We ran WC on LiPd2 (Fd-3m) and found that its mean density of states in a window of roughly ±0.4 eV centred on EF is 0.462 states/eV per atom.